Computed values

When the (11-20) surface of CoPt2Ni2Si4 (space group P3m1) (7.8 Å film) is calculated with LDA, the density of electronic states g(E) within roughly 0.2 eV on either side of the Fermi level is 0.657 states/eV per atom.
We ran PBEsol on the (100) surface of Sr2CuWO6 (space group I4/m) (5.4 Å film) and found that its density of electronic states g(E) within roughly 0.2 eV on either side of the Fermi level is 0.370 states/eV per atom, its electron spin polarization in an energy window around EF is -91.69 % and its highest spin moment of any atom is 0.454 μ_B.
When the (010) surface of Sc5Bi (space group Cmmm) (20.9 Å film) is calculated with WC, the density of electronic states g(E) within roughly 0.2 eV on either side of the Fermi level is 1.962 states/eV per atom.
When the (001) face of IrMgGe (space group P4/nmm) (12.3 Å film) is calculated with HSE06, the density of electronic states g(E) within roughly 0.2 eV on either side of the Fermi level is 0.367 states/eV per atom.
When the (100) face of In4Ag (space group I4/m) (6.9 Å film) is calculated with PBEsol (remark: doubtful), the density of electronic states g(E) within roughly 0.2 eV on either side of the Fermi level is 0.483 states/eV per atom.
When the (100) face of AlZn5Sr6 (space group Cmmm) (8.1 Å film) is calculated with r²SCAN+D3(BJ)-ATM, the density of electronic states g(E) within roughly 0.2 eV on either side of the Fermi level is 0.889 states/eV per atom.
We ran SG4 on the (001) surface of ZrNiSi2 (space group Cmcm) (13.4 Å film) and found that its density of electronic states g(E) within roughly 0.2 eV on either side of the Fermi level is 0.327 states/eV per atom.
We ran HSE06 on Pt3Ag2 (space group R-3m) and found that its density of electronic states g(E) within roughly 0.2 eV on either side of the Fermi level is 0.536 states/eV per atom.
When PtTiSi2 (space group Pmn2_1) is calculated with HISS+SOC, the density of electronic states g(E) within roughly 0.2 eV on either side of the Fermi level is 0.265 states/eV per atom.
We ran HSE06 on the (010) face of IrYGe (space group Pnma) (8.5 Å film) and found that its density of electronic states g(E) within roughly 0.2 eV on either side of the Fermi level is 0.386 states/eV per atom.
We ran rev-vdW-DF2 on the (100) face of InPtMg (space group I4mm) (8.7 Å film) and found that its density of electronic states g(E) within roughly 0.2 eV on either side of the Fermi level is 0.362 states/eV per atom.
We ran r2SCAN on the (10-10) face of Ni2Si (space group P-62m) (5.5 Å film) and found that its density of electronic states g(E) within roughly 0.2 eV on either side of the Fermi level is 0.649 states/eV per atom.